formula, space group, theory, result
V6CoIr, Pm-3, r²SCAN, plasma frequency 3.05 eV; rms Fermi velocity 2.97 ×10⁵ m/s; resistivity times mean free path 17.1 ×10⁻¹⁶ Ω m²
gallium (Ga), "Cmcm, orthorhombic", r²SCAN, plasma frequency 10.66 eV; rms Fermi velocity 16.0 ×10⁵ m/s; resistivity times mean free path 7.23 ×10⁻¹⁶ Ω m²; lowest plasma frequency 9.61 eV; highest plasma frequency 12.14 eV; resistivity times mean free path along best axis 5.63 ×10⁻¹⁶ Ω m²
strontium palladium arsenide (SrPdAs), "P63/mmc, hexagonal", r²SCAN, plasma frequency 4.66 eV; rms Fermi velocity 5.68 ×10⁵ m/s; resistivity times mean free path 16.5 ×10⁻¹⁶ Ω m²; lowest plasma frequency 1.04 eV; highest plasma frequency 5.66 eV; resistivity times mean free path along best axis 11.7 ×10⁻¹⁶ Ω m²
Al1 Hf2 In1 Ni2 Pd2, "P-4m2, tetragonal", r²SCAN, plasma frequency 4.30 eV; rms Fermi velocity 4.37 ×10⁵ m/s; resistivity times mean free path 12.0 ×10⁻¹⁶ Ω m²; lowest plasma frequency 4.25 eV; highest plasma frequency 4.32 eV; resistivity times mean free path along best axis 11.6 ×10⁻¹⁶ Ω m²
calcium nickel tin arsenide (Ca2Ni4SnAs3), "P-4m2, tetragonal", r²SCAN, plasma frequency 4.26 eV; rms Fermi velocity 4.51 ×10⁵ m/s; resistivity times mean free path 12.7 ×10⁻¹⁶ Ω m²; lowest plasma frequency 3.77 eV; highest plasma frequency 4.49 eV; resistivity times mean free path along best axis 11.6 ×10⁻¹⁶ Ω m²
V-Fe-Ga compound VFe4Ga, "Cmmm, orthorhombic", r²SCAN, plasma frequency 3.88 eV; rms Fermi velocity 3.30 ×10⁵ m/s; resistivity times mean free path 13.0 ×10⁻¹⁶ Ω m²; lowest plasma frequency 3.40 eV; highest plasma frequency 4.31 eV; resistivity times mean free path along best axis 11.3 ×10⁻¹⁶ Ω m²
barium strontium rhodium oxide (BaSrRhO3), "C2/m, monoclinic", r²SCAN, plasma frequency 2.29 eV; rms Fermi velocity 4.83 ×10⁵ m/s; resistivity times mean free path 47.1 ×10⁻¹⁶ Ω m²; lowest plasma frequency 0.18 eV; highest plasma frequency 3.93 eV; resistivity times mean free path along best axis 16.1 ×10⁻¹⁶ Ω m²
Ba2Ag3Zn4Al, P-4m2, r²SCAN, plasma frequency 3.96 eV; rms Fermi velocity 5.04 ×10⁵ m/s; resistivity times mean free path 18.0 ×10⁻¹⁶ Ω m²; lowest plasma frequency 3.12 eV; highest plasma frequency 4.31 eV; resistivity times mean free path along best axis 15.0 ×10⁻¹⁶ Ω m²
Sr-Pd-Au compound Sr2Pd3Au, "R-3m, rhombohedral", r²SCAN, plasma frequency 3.88 eV; rms Fermi velocity 5.52 ×10⁵ m/s; resistivity times mean free path 19.3 ×10⁻¹⁶ Ω m²; lowest plasma frequency 3.53 eV; highest plasma frequency 4.51 eV; resistivity times mean free path along best axis 15.1 ×10⁻¹⁶ Ω m²
Sr-Au-In compound SrAuIn2, "P21/m, monoclinic", r²SCAN, plasma frequency 3.56 eV; rms Fermi velocity 5.95 ×10⁵ m/s; resistivity times mean free path 24.6 ×10⁻¹⁶ Ω m²; lowest plasma frequency 2.70 eV; highest plasma frequency 4.04 eV; resistivity times mean free path along best axis 20.4 ×10⁻¹⁶ Ω m²
Sc4GeCAs, I4mm, r²SCAN, plasma frequency 2.44 eV; rms Fermi velocity 2.59 ×10⁵ m/s; resistivity times mean free path 23.3 ×10⁻¹⁶ Ω m²; lowest plasma frequency 2.42 eV; highest plasma frequency 2.48 eV; resistivity times mean free path along best axis 21.9 ×10⁻¹⁶ Ω m²
Mn-Pd-Cu compound Mn2Pd6Cu, "P42/mnm, tetragonal", r²SCAN, plasma frequency 3.93 eV; rms Fermi velocity 5.29 ×10⁵ m/s; resistivity times mean free path 19.7 ×10⁻¹⁶ Ω m²; lowest plasma frequency 3.32 eV; highest plasma frequency 4.21 eV; resistivity times mean free path along best axis 17.5 ×10⁻¹⁶ Ω m²